Calculated properties

Ag2Au4YLa5 [I4mm, tetragonal] by HSE06 hybrid DFT -> calculated bandgap 0.00 eV
ZrSeS [Cm, monoclinic] by r²SCAN+rVV10 -> calculated bandgap 0.84 eV; vs expt.: ZrSeS (P-3m1): band gap = 1.46 eV (single crystal, n-type, approximate)
NbPbP2O8 [C2/m, monoclinic], on the lattice of BaNbP2O8 by HSE06 hybrid DFT (remark: doubtful: a missing or small moment may come from starting with too little spin, or none) -> electronic density of states near the Fermi level (within about 0.4 eV) 0.176 states/eV per atom
InCu2BS4 [I-4, tetragonal] by HSE06 hybrid DFT -> calculated minimum direct band gap 2.471 eV
BiAgFr2Br5Cl [I4mm, tetragonal] by HSE06 hybrid DFT (remark: doubtful: it includes the strain energy of another functional's geometry) -> ΔE_mix vs. Fm-3m Fr2AgBiCl6 and Fm-3m Fr2AgBiBr6 2.104 meV per atom
ordered Sc0.5Ga0.5N [R-3m, rhombohedral], +2% uniaxial strain along [0001], other dimensions held by TM -> E(ε) − E(0) 5.164 meV per atom, applied uniaxial stress (σ > 0 for tension) 8.152 GPa
PbHf3O8 [P-43m, cubic] by r²SCAN+SOC -> V/N 11.3 Å³/atom
magnesium dicarbide [C2/m, monoclinic] by DD-r²SCANH -> calculated bandgap 4.19 eV
SnCuHf [P63mc, hexagonal], +2% uniaxial strain along [1-100], other dimensions held by r²SCAN+SOC -> electronic density of states near the Fermi level (within about 0.2 eV) 0.345 states/eV per atom
Y2ScInN4 [P4/mmm], -0.5% biaxial strain in the (001) plane by M06-2X (remark: doubtful) -> calculated bandgap 3.99 eV
CuBa2 [Amm2, orthorhombic] by DFT-LDA (remark: doubtful: it includes the strain energy of another functional's geometry) -> formation energy from the elements 0.15 eV atom⁻¹
LiLaPbSeTe2 [Cmcm, orthorhombic] by WC -> directionally averaged hole effective mass (harmonic mean) 0.639 m₀
SnIn2ZnAs4 [I-42m, tetragonal] by r2SCAN meta-GGA -> lowest zone-center optical phonon frequency (negative if imaginary) 58.98 cm^-1
Al2YCNO [R-3m, rhombohedral], on the lattice of ScAl2CNO by r2SCAN meta-GGA (remark: without LO-TO splitting) -> highest Γ-point phonon frequency 850 cm^-1
VWSe2Te2 [P-6m2] by r²SCAN+rVV10 -> lowest zone-center optical phonon frequency (negative if imaginary) 21.34 cm^-1
Co2HfSi2 [I4/mmm], -1% biaxial strain in the (110) plane by r2SCAN meta-GGA -> (110) out-of-plane strain 0.603 %
CuIrMg2N2 [Pmmm, orthorhombic] by GGA-PBEsol -> formation energy from the elements -0.17 eV atom⁻¹
WNb3O8 [Pm-3m, cubic], +1.6% uniaxial strain along [111] by r2SCAN meta-GGA -> lowest zone-center optical phonon frequency (negative if imaginary) -173.3 cm^-1
ZnAuHf4 [Cmmm, orthorhombic] by HISS -> calculated bandgap 0.00 eV
CuIr2Ba [R3m, rhombohedral] by r²SCAN-L -> V/N 23.0 Å³/atom
PdAgZn [I4mm] by AM05 -> V/N 14.8 Å³/atom
ordered In0.2Sc0.4Al0.4N [Imm2, orthorhombic] by HSE06 hybrid DFT -> calculated bandgap 3.22 eV
Ga2Ir2YMg [P-3m1, trigonal], +1% biaxial strain in the (0001) plane by MACE-MPA-0 (machine-learned potential) (remark: without LO-TO splitting) -> highest Γ-point phonon frequency 265 cm^-1
Au9V2Nb [P-3m1, trigonal] by optB86b-vdW (remark: doubtful: it includes the strain energy of another functional's geometry) -> formation energy from the elements 0.14 eV atom⁻¹
WMo3C4 [Pmm2] by HISS -> V/N 10.0 Å³/atom
GaIn2Ag3S6 [C2/m, monoclinic] by r2SCAN meta-GGA -> average distance from Ga to its 6 nearest neighbors 2.472 Å, average distance from In to its 6 nearest neighbors 2.616 Å
Ag3Zr2Ge [Pmm2, orthorhombic] by r2SCAN meta-GGA -> volumetric mass density 8.669 g/cm3, mean nearest-neighbour distance 2.768 Å, length of lattice vector a 2.984 Å, b lattice parameter 4.652 Å, c-axis lattice parameter 7.986 Å, ⟨dNN⟩ (Ag site, 3-fold coordination) 2.678 Å
ZrRhSb [F-43m], +0.5% biaxial strain in the (110) plane by GGA-PBEsol -> E(ε) − E(0) 0.705 meV per atom, average in-plane stress (tensile positive) 1.264 GPa
MgSiF6 [R-3] by SevenNet-0 (machine-learned potential) -> formation energy from the elements -3.30 eV atom⁻¹
Na2HOCl [P21/m, monoclinic] by r2SCAN meta-GGA -> formation energy from the elements -1.70 eV atom⁻¹
ordered Cs0.5Rb0.5CaSb [P4mm, tetragonal] by DFT-LDA -> CBM effective mass 0.55 m₀
Ca2Zn3CdSe2Te4 [C2] by vdW-DF2 -> formation energy from the elements -0.91 eV atom⁻¹